Relaxed structures from a DFT study of interstitial Cu at the threading edge (a-type) dislocation in GaN (P63mc)

They can include metastable forms and reference structures, such as a clean host or a free molecule. Learned potentials proposed many of the starting structures, and made any amorphous part.

The defect in the dipole's cell (CuGa340N340, charge +1), relaxed in r2SCAN:
681
Lattice="27.1075 0 -0.0001 1.6682 27.6389 -0.0003 0 0 10.3674" pbc="T T T"
Ga 19.434 0.191 0.008
Ga 22.792 0.188 0
Ga 16.029 0.361 0.009
Ga 12.64 0.55 0.005
Ga 5.904 0.704 0
Ga 9.261 0.709 0.002
Ga 21.122 2.898 -0.001
Ga 17.807 2.957 0.001
Ga 14.445 3.116 0
Ga 7.59 3.473 -0.001
Ga 18.034 8.444 -0.001
Ga 19.64 11.187 0.001
Ga 22.71 11.152 -0.001
Ga 16.607 11.332 0
Ga 21.185 13.92 0.003
Ga 18.172 14.073 0.004
Ga 15.191 14.294 0.001
Ga 19.722 16.772 0.01
Ga 16.764 17.052 0.009
Ga 13.768 17.249 0.005
Ga 10.724 17.378 0
Ga 18.431 19.79 0.026
Ga 15.407 19.981 0.014
Ga 12.324 20.114 0.005
Ga 9.203 20.174 -0.001
Ga 17.301 22.651 0.01
Ga 14.069 22.809 0.007
Ga 10.84 22.901 0.001
Ga 22.787 25.034 0.017
Ga 19.261 25.253 0.017
Ga 15.884 25.429 0.01
Ga 9.241 25.643 0
Ga 12.546 25.583 0.004
Ga 21.309 19.3 0.159
Ga 20.435 22.54 0.153
N 21.158 8.385 1.947
N 24.293 8.407 1.945
N 18.033 8.453 1.948
N 27.406 8.524 1.942
N 14.945 8.602 1.946
N 3.337 8.741 1.934
N 11.932 8.818 1.933
N 6.163 9.15 1.888
N 9.118 9.203 1.882
N 19.646 11.205 1.942
N 22.707 11.167 1.938
N 25.761 11.252 1.935
N 16.617 11.355 1.943
N 1.659 11.461 1.932
N 13.627 11.562 1.938
N 4.59 11.778 1.918
N 10.693 11.838 1.919
N 7.635 11.93 1.913
N 21.189 13.947 1.935
N 24.217 13.972 1.927
N 18.189 14.104 1.942
N 27.208 14.18 1.927
N 15.209 14.321 1.943
N 3.062 14.464 1.927
N 12.231 14.539 1.935
N 6.101 14.632 1.926
N 9.183 14.654 1.929
N 22.707 16.67 1.915
N 19.741 16.828 1.939
N 25.677 16.87 1.916
N 1.524 17.175 1.928
N 13.781 17.271 1.945
N 4.561 17.35 1.931
N 7.644 17.42 1.935
N 10.731 17.392 1.94
N 24.135 19.49 1.868
N 27.023 19.882 1.922
N 2.965 20.06 1.932
N 12.323 20.123 1.949
N 6.073 20.157 1.939
N 9.203 20.178 1.944
N 25.052 22.512 1.903
N 28.262 22.7 1.933
N 4.381 22.835 1.945
N 19.434 0.156 1.976
N 22.786 0.154 1.97
N 16.035 0.325 1.972
N 26.201 0.321 1.962
N 2.506 0.51 1.961
N 12.644 0.518 1.969
N 5.903 0.681 1.968
N 9.261 0.688 1.971
N 17.808 2.931 1.966
N 21.121 2.875 1.963
N 24.44 2.914 1.961
N 0.71 3.058 1.96
N 14.446 3.087 1.965
N 4.129 3.255 1.965
N 11.043 3.287 1.968
N 7.589 3.462 1.98
N 19.512 5.632 1.957
N 22.763 5.617 1.956
N 16.249 5.725 1.959
N 26.036 5.683 1.956
N 2.257 5.838 1.959
N 12.934 5.895 1.962
N 5.675 6.11 1.971
N 9.521 6.171 1.97
N 16.779 17.078 1.95
N 21.318 19.585 1.993
N 18.416 19.816 1.956
N 15.403 19.999 1.955
N 20.531 22.439 2.041
N 17.291 22.642 1.964
N 14.062 22.802 1.961
N 7.612 22.905 1.951
N 10.838 22.894 1.956
N 22.774 24.988 1.99
N 19.277 25.208 1.979
N 26.273 25.226 1.963
N 2.574 25.423 1.955
N 15.889 25.401 1.972
N 5.927 25.572 1.958
N 9.24 25.624 1.962
N 12.548 25.563 1.966
Ga 19.455 2.021 2.595
Ga 22.784 2.017 2.592
Ga 16.091 2.169 2.596
Ga 26.16 2.159 2.591
Ga 2.459 2.346 2.593
Ga 12.702 2.361 2.597
Ga 5.889 2.536 2.597
Ga 9.288 2.547 2.598
Ga 21.133 4.723 2.591
Ga 17.858 4.779 2.592
Ga 24.413 4.76 2.59
Ga 0.629 4.892 2.59
Ga 14.547 4.925 2.592
Ga 4.021 5.087 2.596
Ga 11.163 5.126 2.595
Ga 7.578 5.324 2.633
Ga 19.574 7.474 2.593
Ga 22.733 7.458 2.591
Ga 25.89 7.521 2.59
Ga 16.436 7.565 2.593
Ga 1.905 7.66 2.591
Ga 13.343 7.717 2.592
Ga 4.935 7.872 2.592
Ga 10.344 7.926 2.59
Ga 21.167 10.217 2.593
Ga 24.26 10.239 2.59
Ga 18.087 10.289 2.594
Ga 15.051 10.443 2.592
Ga 27.329 10.358 2.588
Ga 3.232 10.577 2.584
Ga 12.06 10.655 2.586
Ga 6.149 10.944 2.584
Ga 9.145 10.984 2.583
Ga 19.647 13.027 2.594
Ga 22.711 12.985 2.59
Ga 25.77 13.075 2.585
Ga 16.632 13.19 2.593
Ga 1.666 13.294 2.582
Ga 13.649 13.402 2.589
Ga 4.626 13.588 2.584
Ga 10.678 13.644 2.588
Ga 7.647 13.725 2.585
Ga 21.184 15.749 2.594
Ga 24.245 15.775 2.582
Ga 18.185 15.929 2.595
Ga 27.241 16.001 2.579
Ga 15.216 16.16 2.595
Ga 3.094 16.287 2.582
Ga 6.12 16.446 2.585
Ga 12.222 16.362 2.592
Ga 9.18 16.469 2.588
Ga 22.707 18.448 2.582
Ga 19.782 18.647 2.6
Ga 25.691 18.667 2.573
Ga 16.843 18.914 2.606
Ga 1.502 19.005 2.577
Ga 13.822 19.102 2.597
Ga 4.546 19.175 2.583
Ga 7.643 19.245 2.587
Ga 10.747 19.218 2.591
Ga 23.955 21.188 2.589
Ga 18.811 21.613 2.6
Ga 26.767 21.698 2.576
Ga 15.619 21.823 2.596
Ga 2.814 21.883 2.578
Ga 6.016 21.985 2.584
Ga 9.22 22.008 2.588
Ga 12.42 21.952 2.592
Ga 20.942 24.255 2.616
Ga 24.611 24.301 2.591
Ga 17.516 24.467 2.602
Ga 28.042 24.518 2.581
Ga 14.172 24.635 2.596
Ga 4.29 24.665 2.584
Ga 7.595 24.74 2.588
Ga 10.877 24.73 2.592
Ga 22.776 26.895 2.596
Ga 19.357 27.052 2.599
Ga 26.205 27.064 2.59
Ga 15.96 27.24 2.598
Ga 2.513 27.254 2.589
Ga 5.905 27.413 2.59
Ga 12.585 27.408 2.595
Ga 9.25 27.471 2.593
Ga 7.656 8.442 2.713
Cu 21.665 21.327 3.226
N 23.45 21.276 4.414
N 21.134 4.735 4.549
N 24.411 4.776 4.548
N 0.623 4.914 4.548
N 19.577 7.473 4.54
N 22.732 7.459 4.538
N 25.883 7.521 4.535
N 16.446 7.559 4.538
N 1.889 7.653 4.529
N 13.366 7.703 4.531
N 4.905 7.849 4.52
N 10.384 7.896 4.517
N 7.663 8.148 4.507
N 21.166 10.21 4.534
N 24.264 10.232 4.531
N 18.083 10.276 4.535
N 27.336 10.345 4.527
N 15.046 10.423 4.533
N 3.243 10.56 4.523
N 12.055 10.635 4.525
N 6.167 10.899 4.502
N 9.134 10.944 4.498
N 19.637 13.01 4.531
N 22.714 12.975 4.527
N 25.784 13.061 4.522
N 16.617 13.168 4.533
N 1.681 13.28 4.522
N 13.635 13.381 4.531
N 4.643 13.565 4.516
N 10.665 13.622 4.519
N 7.65 13.704 4.513
N 21.174 15.728 4.525
N 24.256 15.759 4.511
N 18.164 15.901 4.532
N 27.241 16 4.517
N 15.205 16.14 4.538
N 3.102 16.271 4.52
N 12.211 16.344 4.532
N 6.125 16.433 4.522
N 9.177 16.455 4.526
N 22.701 18.4 4.489
N 19.744 18.596 4.52
N 25.623 18.699 4.502
N 16.85 18.899 4.548
N 1.476 18.996 4.52
N 13.825 19.089 4.543
N 4.537 19.168 4.528
N 7.639 19.239 4.532
N 10.746 19.21 4.537
N 26.62 21.694 4.534
N 2.769 21.885 4.537
N 6.002 21.99 4.54
N 9.219 22.012 4.544
N 28.021 24.528 4.546
N 4.28 24.681 4.547
N 7.593 24.754 4.55
N 19.454 2.04 4.56
N 22.786 2.037 4.557
N 16.092 2.194 4.558
N 26.159 2.187 4.552
N 2.458 2.377 4.556
N 12.704 2.387 4.561
N 5.89 2.558 4.566
N 9.287 2.566 4.568
N 17.862 4.792 4.551
N 14.556 4.942 4.551
N 4.016 5.114 4.557
N 11.17 5.149 4.559
N 7.584 5.333 4.591
N 18.862 21.602 4.56
N 15.643 21.821 4.559
N 12.429 21.954 4.551
N 20.954 24.287 4.577
N 24.576 24.31 4.558
N 17.531 24.479 4.573
N 14.179 24.649 4.56
N 10.879 24.743 4.554
N 22.773 26.915 4.57
N 19.36 27.079 4.566
N 26.198 27.086 4.556
N 2.509 27.28 4.552
N 15.963 27.264 4.563
N 5.905 27.436 4.555
N 12.586 27.429 4.561
N 9.25 27.49 4.558
Ga 24.85 22.477 5.149
Ga 19.43 0.196 5.19
Ga 22.792 0.191 5.186
Ga 16.027 0.364 5.193
Ga 26.204 0.356 5.183
Ga 2.508 0.544 5.183
Ga 12.639 0.551 5.189
Ga 5.904 0.703 5.184
Ga 9.26 0.709 5.186
Ga 21.122 2.899 5.183
Ga 24.444 2.943 5.181
Ga 17.805 2.959 5.185
Ga 0.711 3.091 5.18
Ga 14.444 3.118 5.184
Ga 4.13 3.29 5.181
Ga 11.041 3.322 5.182
Ga 7.59 3.473 5.183
Ga 19.513 5.642 5.181
Ga 22.763 5.629 5.179
Ga 16.252 5.735 5.178
Ga 26.034 5.697 5.176
Ga 2.252 5.853 5.172
Ga 12.94 5.906 5.172
Ga 5.678 6.135 5.168
Ga 9.515 6.204 5.166
Ga 18.034 8.443 5.183
Ga 21.158 8.38 5.182
Ga 24.293 8.401 5.18
Ga 27.405 8.513 5.179
Ga 14.949 8.585 5.182
Ga 3.332 8.722 5.178
Ga 11.943 8.795 5.178
Ga 6.201 9.094 5.159
Ga 9.094 9.147 5.154
Ga 19.64 11.185 5.185
Ga 22.71 11.151 5.183
Ga 25.772 11.236 5.179
Ga 16.606 11.331 5.184
Ga 1.672 11.442 5.175
Ga 13.617 11.537 5.18
Ga 4.614 11.749 5.171
Ga 10.675 11.809 5.173
Ga 7.639 11.904 5.17
Ga 21.183 13.917 5.187
Ga 24.231 13.948 5.18
Ga 18.169 14.069 5.189
Ga 27.225 14.165 5.174
Ga 15.19 14.294 5.185
Ga 3.085 14.44 5.174
Ga 12.213 14.515 5.181
Ga 6.112 14.614 5.175
Ga 9.177 14.637 5.177
Ga 22.713 16.619 5.191
Ga 19.713 16.763 5.203
Ga 25.675 16.873 5.17
Ga 16.761 17.051 5.194
Ga 1.537 17.155 5.172
Ga 13.766 17.249 5.189
Ga 4.569 17.336 5.176
Ga 7.644 17.409 5.179
Ga 10.723 17.378 5.183
Ga 24.044 19.557 5.15
Ga 18.421 19.786 5.223
Ga 26.992 19.864 5.167
Ga 2.95 20.049 5.175
Ga 15.402 19.982 5.199
Ga 12.321 20.114 5.189
Ga 6.067 20.153 5.179
Ga 9.201 20.174 5.183
Ga 17.295 22.652 5.219
Ga 28.2 22.698 5.17
Ga 4.363 22.844 5.176
Ga 14.066 22.81 5.193
Ga 7.607 22.914 5.181
Ga 10.837 22.901 5.186
Ga 22.769 25.051 5.205
Ga 19.261 25.261 5.22
Ga 26.267 25.252 5.183
Ga 2.57 25.448 5.179
Ga 15.883 25.429 5.196
Ga 5.926 25.593 5.181
Ga 9.24 25.642 5.184
Ga 12.545 25.583 5.188
Ga 21.279 19.266 5.33
Ga 20.433 22.553 5.288
N 26.197 0.315 7.146
N 2.504 0.507 7.145
N 17.808 2.933 7.149
N 21.122 2.876 7.147
N 24.439 2.913 7.145
N 0.709 3.056 7.144
N 14.445 3.088 7.149
N 4.128 3.254 7.149
N 19.512 5.633 7.141
N 22.763 5.617 7.139
N 16.248 5.725 7.143
N 26.036 5.683 7.139
N 2.256 5.838 7.143
N 12.934 5.896 7.145
N 21.158 8.385 7.131
N 24.293 8.407 7.129
N 18.033 8.453 7.132
N 27.406 8.524 7.125
N 14.944 8.602 7.129
N 3.336 8.742 7.117
N 11.932 8.818 7.117
N 6.163 9.151 7.071
N 9.118 9.203 7.065
N 19.646 11.204 7.126
N 22.708 11.167 7.122
N 25.761 11.253 7.119
N 16.616 11.354 7.127
N 1.657 11.464 7.116
N 13.626 11.562 7.122
N 4.589 11.779 7.102
N 10.693 11.838 7.103
N 7.634 11.93 7.097
N 21.188 13.945 7.118
N 24.218 13.973 7.111
N 18.186 14.101 7.126
N 27.204 14.188 7.112
N 15.208 14.321 7.127
N 3.061 14.465 7.111
N 12.23 14.539 7.118
N 6.1 14.632 7.11
N 9.182 14.655 7.112
N 22.708 16.667 7.106
N 19.732 16.823 7.131
N 25.664 16.889 7.1
N 16.777 17.079 7.134
N 1.521 17.178 7.112
N 13.779 17.271 7.129
N 4.559 17.351 7.115
N 7.642 17.421 7.119
N 10.73 17.393 7.123
N 21.305 19.545 7.127
N 24.089 19.556 7.068
N 27.007 19.881 7.103
N 15.402 19.998 7.138
N 2.955 20.059 7.115
N 12.323 20.122 7.133
N 6.068 20.156 7.123
N 9.201 20.178 7.128
N 20.52 22.471 7.122
N 24.911 22.466 7.105
N 28.219 22.688 7.121
N 4.367 22.832 7.129
N 14.068 22.799 7.147
N 7.608 22.904 7.135
N 10.838 22.893 7.14
N 26.26 25.21 7.146
N 2.567 25.416 7.139
N 5.924 25.569 7.141
N 9.239 25.623 7.146
N 12.548 25.562 7.15
N 19.433 0.162 7.159
N 22.783 0.153 7.155
N 16.034 0.33 7.156
N 12.644 0.518 7.153
N 5.902 0.68 7.152
N 9.261 0.687 7.155
N 11.043 3.287 7.152
N 7.589 3.461 7.164
N 5.675 6.11 7.154
N 9.521 6.171 7.154
N 18.419 19.821 7.15
N 17.312 22.628 7.167
N 22.765 24.993 7.178
N 19.276 25.22 7.179
N 15.89 25.398 7.156
Ga 25.651 18.698 7.749
Ga 26.691 21.687 7.746
Ga 19.455 2.022 7.778
Ga 22.783 2.015 7.775
Ga 16.09 2.171 7.78
Ga 26.159 2.156 7.775
Ga 2.458 2.344 7.777
Ga 12.702 2.361 7.781
Ga 5.889 2.535 7.781
Ga 9.288 2.547 7.782
Ga 21.133 4.723 7.775
Ga 17.858 4.78 7.776
Ga 24.413 4.759 7.773
Ga 0.628 4.891 7.774
Ga 14.547 4.926 7.776
Ga 4.02 5.086 7.779
Ga 11.163 5.126 7.779
Ga 7.578 5.323 7.817
Ga 19.574 7.474 7.777
Ga 22.733 7.458 7.775
Ga 25.89 7.521 7.774
Ga 16.435 7.565 7.777
Ga 1.905 7.66 7.774
Ga 13.342 7.717 7.776
Ga 4.935 7.872 7.775
Ga 10.343 7.925 7.773
Ga 21.167 10.218 7.776
Ga 24.261 10.239 7.774
Ga 18.087 10.289 7.778
Ga 15.05 10.443 7.776
Ga 27.329 10.359 7.771
Ga 3.231 10.578 7.768
Ga 12.06 10.655 7.77
Ga 6.148 10.944 7.767
Ga 9.144 10.984 7.766
Ga 19.647 13.027 7.778
Ga 22.711 12.986 7.773
Ga 25.77 13.076 7.768
Ga 16.631 13.189 7.777
Ga 1.663 13.298 7.765
Ga 13.648 13.403 7.773
Ga 4.625 13.589 7.767
Ga 10.677 13.644 7.771
Ga 7.646 13.725 7.769
Ga 21.182 15.75 7.776
Ga 24.245 15.777 7.767
Ga 18.18 15.927 7.78
Ga 27.231 16.014 7.761
Ga 15.215 16.161 7.778
Ga 3.09 16.289 7.765
Ga 6.118 16.447 7.769
Ga 12.221 16.362 7.776
Ga 9.179 16.469 7.772
Ga 22.677 18.46 7.758
Ga 19.797 18.66 7.784
Ga 16.849 18.919 7.787
Ga 1.487 19.008 7.762
Ga 13.824 19.103 7.78
Ga 4.54 19.177 7.766
Ga 7.64 19.246 7.77
Ga 10.746 19.219 7.775
Ga 18.918 21.621 7.764
Ga 15.636 21.821 7.778
Ga 2.79 21.881 7.759
Ga 6.009 21.985 7.766
Ga 9.219 22.008 7.772
Ga 12.423 21.952 7.776
Ga 20.944 24.195 7.786
Ga 24.59 24.29 7.77
Ga 17.525 24.461 7.78
Ga 28.032 24.509 7.766
Ga 14.175 24.633 7.779
Ga 4.286 24.662 7.768
Ga 7.594 24.739 7.772
Ga 10.877 24.729 7.775
Ga 22.768 26.892 7.78
Ga 19.358 27.055 7.783
Ga 26.199 27.055 7.772
Ga 2.51 27.249 7.772
Ga 15.962 27.238 7.781
Ga 5.904 27.411 7.774
Ga 12.586 27.407 7.779
Ga 9.249 27.47 7.776
Ga 7.655 8.442 7.897
Ga 23.699 21.213 7.881
N 19.455 2.037 9.744
N 22.785 2.035 9.74
N 16.094 2.191 9.742
N 26.16 2.188 9.735
N 2.458 2.378 9.739
N 12.704 2.387 9.745
N 5.891 2.558 9.75
N 21.134 4.734 9.733
N 17.862 4.791 9.734
N 24.411 4.776 9.731
N 0.623 4.915 9.731
N 14.556 4.941 9.735
N 4.016 5.115 9.741
N 11.171 5.149 9.742
N 19.578 7.473 9.724
N 22.732 7.459 9.722
N 25.883 7.521 9.718
N 16.446 7.559 9.722
N 1.889 7.653 9.713
N 13.367 7.703 9.714
N 4.906 7.849 9.703
N 10.385 7.896 9.701
N 7.664 8.148 9.691
N 21.166 10.21 9.718
N 24.264 10.232 9.715
N 18.083 10.276 9.719
N 27.336 10.345 9.711
N 15.047 10.424 9.717
N 3.243 10.559 9.706
N 12.055 10.635 9.709
N 6.167 10.899 9.685
N 9.134 10.944 9.682
N 19.639 13.012 9.715
N 22.715 12.976 9.711
N 25.785 13.061 9.705
N 16.62 13.17 9.718
N 1.683 13.278 9.705
N 13.636 13.381 9.715
N 4.644 13.565 9.699
N 10.666 13.622 9.703
N 7.651 13.704 9.696
N 21.179 15.73 9.707
N 24.259 15.762 9.696
N 18.169 15.906 9.718
N 27.247 15.995 9.698
N 15.208 16.141 9.722
N 3.106 16.27 9.704
N 12.213 16.344 9.715
N 6.127 16.432 9.706
N 9.178 16.455 9.709
N 22.707 18.418 9.68
N 19.776 18.615 9.721
N 25.648 18.687 9.676
N 16.859 18.901 9.731
N 1.487 18.993 9.705
N 13.829 19.089 9.727
N 4.542 19.167 9.711
N 7.642 19.239 9.716
N 10.748 19.21 9.721
N 23.522 21.295 9.734
N 26.668 21.694 9.704
N 15.649 21.818 9.742
N 2.785 21.885 9.717
N 6.008 21.99 9.723
N 9.222 22.012 9.728
N 12.432 21.953 9.734
N 24.596 24.314 9.74
N 28.028 24.532 9.731
N 14.181 24.648 9.744
N 4.283 24.682 9.73
N 10.88 24.743 9.738
N 7.595 24.755 9.733
N 26.202 27.09 9.738
N 2.511 27.283 9.735
N 15.965 27.262 9.747
N 5.906 27.437 9.739
N 12.587 27.428 9.745
N 9.251 27.49 9.742
N 9.288 2.566 9.752
N 7.584 5.333 9.775
N 18.907 21.611 9.758
N 20.967 24.228 9.778
N 17.531 24.479 9.753
N 22.772 26.904 9.756
N 19.366 27.074 9.752
Ga 9.516 6.204 10.35
Ga 6.201 9.094 10.342
Ga 9.094 9.147 10.338
Ga 24.084 19.557 10.32
Ga 27.006 19.865 10.345
Ga 24.926 22.478 10.316
Ga 28.223 22.699 10.343
Ga 26.206 0.358 10.366
Ga 2.509 0.545 10.366
Ga 24.444 2.942 10.364
Ga 0.712 3.091 10.364
Ga 4.13 3.291 10.364
Ga 11.042 3.321 10.366
Ga 19.514 5.642 10.364
Ga 22.763 5.628 10.363
Ga 16.252 5.735 10.362
Ga 26.034 5.697 10.36
Ga 2.252 5.853 10.356
Ga 12.94 5.906 10.356
Ga 5.678 6.135 10.352
Ga 21.158 8.38 10.366
Ga 24.293 8.401 10.364
Ga 27.405 8.513 10.363
Ga 14.95 8.585 10.366
Ga 3.333 8.722 10.361
Ga 11.943 8.795 10.361
Ga 25.772 11.236 10.363
Ga 1.673 11.441 10.358
Ga 13.617 11.538 10.363
Ga 4.615 11.748 10.354
Ga 10.676 11.809 10.357
Ga 7.639 11.904 10.353
Ga 24.232 13.95 10.363
Ga 27.227 14.163 10.356
Ga 3.086 14.439 10.357
Ga 12.214 14.515 10.365
Ga 6.112 14.614 10.358
Ga 9.178 14.637 10.361
Ga 22.717 16.628 10.365
Ga 25.684 16.87 10.35
Ga 1.541 17.153 10.355
Ga 4.572 17.335 10.359
Ga 7.646 17.409 10.362
Ga 2.958 20.05 10.357
Ga 6.071 20.153 10.362
Ga 4.371 22.845 10.358
Ga 7.61 22.914 10.364
Ga 26.274 25.258 10.365
Ga 2.574 25.451 10.363
Ga 5.929 25.594 10.364
